Task: estimate the r2SCAN meta-GGA result for MgAl2O4 (R3m).
Answer: electron DOS effective mass 0.44 m0, effective DOS Nc (T = 300 K) 7.4e+18 per cm³, energy separation to the next conduction band 0.56 eV, effective mass (holes) 7.0 m0, density of states effective mass of holes 11 m0 and NV (300 K) 9.4e+20 per cm³

Q: What does r2SCAN meta-GGA give for Mg8Cu2Ag (C2/m)?
A: The 450 nm reflectance is 84 %, the 550 nm reflectance is 85 %, the 633 nm reflectance is 81 % and the 650 nm reflectance is 81 %.

Task: estimate the r2SCAN meta-GGA result for the 119Sn Mössbauer spectrum of Ba2MgSn (Fm-3m).
Answer: chemical isomer shift of tin relative to SnO2 or CaSnO3 2.10 mm/s and Sn quadrupole splitting 0.00 mm/s

Task: estimate the r2SCAN meta-GGA result for Ba3Pd4As4 (Pmmm).
Answer: CIE L* 66, CIE 1976 a* coordinate -3, b* value -1 and chroma C* 3

Task: estimate the r²SCAN+rVV10 result for C9H8S3 (P212121).
Answer: average Bader charge of C -0.12 e, average Bader charge of H 0.07 e and average Bader charge of S 0.19 e

Task: estimate the r2SCAN meta-GGA result for Sc6P2S (P21/c).
Answer: average Bader charge of Sc 1.02 e, average Bader charge of P -2.20 e and average Bader charge of S -1.73 e

Task: estimate the r2SCAN meta-GGA result for RbBe2(BO3)F2 (R32).
Answer: 2p-projected electron count per F site in the occupied bands 5.7 and DOS-weighted average of E − E_VBM over occupied F 2p states -1.80 eV

Q: What does r2SCAN meta-GGA give for Sr2ZrNbO6 (Fm-3m)?
A: The main component Vzz of the EFG tensor at Sr is 0.00 ×10²¹ V/m², the main component Vzz of the EFG tensor at Zr is 0.00 ×10²¹ V/m², the main component Vzz of the EFG tensor at Nb is 0.00 ×10²¹ V/m², the main component Vzz of the EFG tensor at O is -1.43 ×10²¹ V/m², the ηQ(O) is 0.00 and the abs(CQ) for O is 0.886 MHz.

Task: estimate the r2SCAN meta-GGA result for Sc3Ru2RhGa3 (P-62m).
Answer: wavelength of the reflectance dip 510 nm and R at the reflectance dip 47 %

Q: What does r²SCAN+U give for CaCo2Si4O12 (C2)?
A: The distance between the nearest silicon and oxygen atoms is 1.59 Å, the distance between the nearest cobalt and oxygen atoms is 1.89 Å and the distance between the nearest calcium and oxygen atoms is 2.36 Å.

Q: What does r2SCAN meta-GGA give for Rb7N12Se (R-3)?
A: The total magnetic moment per atom is 0.25 μ_B/atom.

Task: estimate the r2SCAN meta-GGA result for Y4Rh3 (R-3m).
Answer: ε1 at 633 nm -4.2 and ε2 at 633 nm 15

Task: estimate the r2SCAN meta-GGA result for Hf3Zn4Ga2 (C2/m).
Answer: main component Vzz of the EFG tensor at Ga 4.46 ×10²¹ V/m², ηQ(Ga) 0.02, abs(CQ) for Ga 18.4 MHz and max. NQR freq. (Ga) 9.22 MHz

Task: estimate the r2SCAN meta-GGA result for Ba2Ag3In6 (P-62m).
Answer: imaginary part of the interband dielectric function at 0.5 eV 65, imaginary part of the interband dielectric function at 0.75 eV 72, imaginary part of the interband dielectric function at 1 eV 50, imaginary part of the interband dielectric function at 1.25 eV 33, imaginary part of the interband dielectric function at 1.5 eV 23 and imaginary part of the interband dielectric function at 2 eV 17

Q: What does r2SCAN meta-GGA give for ScCo2Sn (Fm-3m)?
A: The imaginary part of the interband dielectric function at 0.5 eV is 19, the imaginary part of the interband dielectric function at 0.75 eV is 19, the imaginary part of the interband dielectric function at 1 eV is 20, the imaginary part of the interband dielectric function at 1.25 eV is 16, the imaginary part of the interband dielectric function at 1.5 eV is 13 and the imaginary part of the interband dielectric function at 2 eV is 17.

Q: What does r2SCAN meta-GGA give for Ir2GaB2 (I4/mmm)?
A: The average volume per atom is 11.4 Å³/atom.